DFT results

## the aqueous cleavage of the Ge-Si bond of GeH2(SiH3)-SiH3 (a cluster model of SiGe) by water (helped by NH3), 3 further explicit waters, etchant at 1 mol/L, direct path with no adduct
LC-ωPBE-D3(BJ)/SMD//B3LYP-D4 results
remark: this method missed its lab check; the change with temperature is unreliable; ωB97M-V's barriers for Ge and SiGe are far above those from measured etch rates
log10(k_Eyring/s⁻¹) per bond at 80 °C with 1 mol/L etchant: -12.6

## hexafluorobutadiene adsorbed on Si0.5Ge0.5(100)-(2×1), with one H on each dimer atom, molecular adsorption, coverage 0.82 nm⁻²
ωB97M-V//r²SCAN+rVV10 results
remark: not checked against measurements; one random arrangement of the alloy; at best metastable, as a reacted form is lower in r2SCAN+rVV10
electronic adsorption energy ΔE_ads, exothermic negative: -0.38 eV

## perovskite polymorph of SrSnO3, +1% biaxial strain in the (001) film plane, Pnma symmetry
DD-PBE0 on r²SCAN+rVV10 geometries results
remark: not checked against measurements
computed energy gap: 4.0 eV

## Mo(110)-(2×1) with 0.5 ML of O in threefold hollow sites, surface Mo atom (bonded to 2 O and 10 Mo, and to O of the adsorbate; 1.1 Å below the adsorbate-free surface's top heavy atom; one of 2 alike) beside intact adsorbed MoO2Cl2, coverage 0.89 × 10¹⁴ cm⁻²
RPBE ΔSCF on r²SCAN+rVV10 geometries results
remark: its lab check passed, but had no case like this; partly dissociated, with a bond stretched by over 18%
Fermi-referenced Mo 3d5/2 XPS binding energy calibrated to a single measured peak: 228.33 eV
Mo 3d5/2 CLS relative to the substrate component: 0.43 eV

## hexagonal GaN, N_i, charge 0, spin 1/2, about Cs symmetry, nucleus: Ga with 4 N at 1.90 to 1.93 Å, 1.9 Å from the atom with the most spin
hybrid DFT (HSE06) results
remark: the isotropic part lacks core polarization
isotropic hf interaction constant a of ⁶⁹Ga: -75.0 MHz
anisotropic part (A∥ − a_iso)/2 of the ⁶⁹Ga hyperfine interaction: -3.26 MHz

## splitting of surface-bound Al(N(CH3)2) into Al and N(CH3)2 adsorbates on an Al3Ti(110) slab terminated by a layer of aluminum
optB88-vdW//rev-vdW-DF2 results
remark: this method puts whole depositions too far uphill
reaction energy for separately adsorbed reactants and products: -0.19 eV

## hydroxylated monoclinic ZrO2 (-111) surface with a bridging OH density of 4.5 nm⁻², reaction SiMe3(NMe2) → SiMe3* + NMe2* (SiMe3(NMe2) = (dimethylamino)trimethylsilane), 1.33 nm² supercell
r²SCAN+rVV10 results
remark: the saddle may be that of another motion
dTS(Si–O) of the bond formed in the reaction: 1.88 Å
dTS(N–Zr) of the bond formed in the reaction: 2.54 Å
dTS(Si–N) of the bond cleaved in the reaction: 2.02 Å
lower bound on the imaginary frequency of the transition state: 51 1/cm

## In-Ga-Zn oxide (amorphous, 4:2:3 metal atomic ratio), O atom (neighbours Ga at 1.85 Å (which has 4 O), Ga at 1.86 Å (4 O), In at 2.19 Å (6 O)), pristine, quenched model 5
r²SCAN ΔSCF results
remark: not checked against measurements; a learned potential made the glass
core-electron binding energy shift ΔCEBE of O 1s from the O mean in the defect-free film: 0.10 eV

## OH-terminated amorphous HfO2 (6.7 OH nm⁻²), trimethylaluminium adsorbed, 1.19 nm² supercell
transition-state theory on r²SCAN+rVV10 results
remark: not checked against measurements; one patch of a glass that a learned potential made
Arrhenius desorption activation energy of the intact molecule at 250 °C: 1.60 eV
log10 of the prefactor of molecular desorption in s⁻¹ at 250 °C: 19.2
common logarithm of k_des in s⁻¹ for the molecularly adsorbed species leaving intact at 150 °C: 0.1
common logarithm of k_des in s⁻¹ for the molecularly adsorbed species leaving intact at 250 °C: 3.7
common logarithm of k_des in s⁻¹ for the molecularly adsorbed species leaving intact at 350 °C: 6.2
common logarithm of k_des in s⁻¹ for the molecularly adsorbed species leaving intact at 450 °C: 8.0

## (312) twin boundary in rutile SnO2
hybrid DFT (HSE06) results
remark: not checked against measurements; a lower structure may exist; may depend on the cell's size
W_sep (work of separation): 1.69 J m⁻²

## a single Ru adatom on Cu(111) with Bi in a quarter of its top layer
RPBE results
remark: not checked against measurements; the adatom is metastable, as it's lower once it enters or rearranges the surface; the saddle is unconfirmed; functionals disagree on its spin; the added element's arrangement is assumed
lowest hopping diffusion barrier: 0.564 eV

## [Fe(C2H6NO)(H2O)4]²⁺ dissolved in water, octahedral, sextet, ligand bound by 1 alcohol O and 1 amine N; ligand, in any protonation state: ethanolamine
B3LYP-D4/C-PCM with no outer waters results
harmonic wavenumber of the highest-frequency mode: 3813 1/cm

## NiAs-type NiBi [P63/mmc, hexagonal], single-crystalline, (10-11) top surface, I ∥ [-12-10], specularity parameter p = 0 at all surfaces
r²SCAN + a Boltzmann size-effect model results
remark: not checked against measurements; its bulk resistivity comes from a calculation that missed its lab check
resistivity at 295 K for a film thickness of 5 nm: 18.4 μΩ-cm
resistivity at 295 K for a film thickness of 10 nm: 13.8 μΩ-cm
resistivity at 295 K for a film thickness of 20 nm: 11.5 μΩ-cm

## polar orthorhombic (space group No. 29) Hf0.5Zr0.5O2 co-substituted with Ga (3.12% of cation sites) and Sc (3.12% of cation sites) plus compensating O-site vacancies (1.56% of O sites), stress-free, Hf15Zr15GaScO63 SQS supercell, one configuration
HSE06 on r²SCAN+rVV10 geometries results
remark: not checked against measurements
computed energy gap (counting any defect levels): 5.1 eV

## clean TiC(100) surface with an adsorbed Ru_5 cluster, lowest-energy geometry found, no chemical reaction with the support
DFT-PBEsol results
remark: the same calculation in r2SCAN+rVV10 missed its lab check; rests on an intact structure that is metastable against reacting with the surface
fragmentation energy into adsorbed clusters of 3 and 2 atoms: 2.39 eV

## a-WO3 surface (4.1 OH nm⁻²) representing the native oxide of tungsten, bis(cyclopentadienyl)ruthenium adsorbed, in-plane cell area 1.46 nm², pressure of the gas 10 Pa
transition-state theory on optB88-vdW//r²SCAN+rVV10 results
remark: not checked against measurements; one patch of a glass that a learned potential made
log10 of the equilibrium fractional coverage by the intact molecule at 250 °C, ignoring reactions: -3.1

## vapor-phase ligand metathesis of ZrCl4 with AlI3 giving ZrCl3I and AlClI2
CCSD(T)//ωB97X-D3(BJ) results
remark: not checked against measurements
enthalpy change from reactants to products at 298 K: 1.1 kJ mol⁻¹

## gallium zinc oxide (amorphous, 1 Ga per 1 Zn), O atom (bonded to 4 Zn; 3.13 Å from the defect) at an O vacancy (charge +2; the missing O was bonded to 2 Ga and 2 Zn; nearest metals Ga at 2.5 Å, Zn at 2.6 Å, Zn at 3.0 Å, Ga at 3.1 Å and Zn at 3.1 Å)
DFT (r2SCAN) results
remark: not checked against measurements; a learned potential made the glass; without the cell's charged background, about 0.2 eV higher per unit of positive charge; with the core hole its sign may differ
initial-state O 1s core-level binding energy shift relative to the O average in the defect-free film: 0.38 eV
initial-state chemical shift of the O 1s XPS binding energy from the same atom's defect-free value: 0.27 eV

## polar orthorhombic ZrO2 (space group Pca2_1) with 3.12% of the cations replaced by Gd and 1.56% of the anions replaced by F, stress-free, Zr31GdO63F SQS supercell, one configuration
HSE06 on r²SCAN+rVV10 geometries results
remark: not checked against measurements; 4f levels left out
computed energy gap (counting any defect levels): 5.5 eV

## bare cubic TaN(100), recoil ejection of N from the surface, kick along the outward normal to the N atom, which has 5 N-Ta bonds to the surface and is outermost, 0.77 nm² cell at 0 K
RPBE on r²SCAN geometries results
remark: not checked against measurements
neutral N removal energy at frozen geometry: 7.07 eV

## tetragonal Hf2Ni [I4/mcm, tetragonal], cell and coordinates from the r²SCAN meta-GGA
LAK results
ρ₀λ product along a (constant mean free path approximation): 38.6 ×10⁻¹⁶ Ω m²
resistivity–mean free path product for transport along c, constant-λ approximation: 24.5 ×10⁻¹⁶ Ω m²
ρ0λ from the directionally averaged conductivity in the constant-mean-free-path approximation: 32.4 ×10⁻¹⁶ Ω m²

## cubic zinc-blende GaN with 8.33% of the cations substituted by Ca and 8.33% by Ti, stress-free, Ga40Ca4Ti4N48 SQS supercell, one configuration
DFT (r2SCAN) results
remark: not checked against measurements
lattice constant a: 4.567 Å

## gas-phase reaction AsH3 + HF → AsH2F + H2
CCSD(T)//PBE0-D3(BJ) results
reaction enthalpy change, ΔH_rxn (298 K): 32.2 kJ mol⁻¹

## conversion of adsorbed CH2CH and adsorbed oxygen into adsorbed CH2C and adsorbed OH on Pt(111)
harmonic transition-state theory on r²SCAN+rVV10//rev-vdW-DF2 results
remark: the same calculation in rev-vdW-DF2 missed its lab check on barriers
lg(kf/s⁻¹) at 200 °C, site-normalised, unit coverages: -1.1
lg(kf/s⁻¹) at 300 °C, site-normalised, unit coverages: 1.5
lg(kf/s⁻¹) at 400 °C, site-normalised, unit coverages: 3.3
log10(k_rev/s⁻¹) at 300 °C, per site at unit coverages: -1.2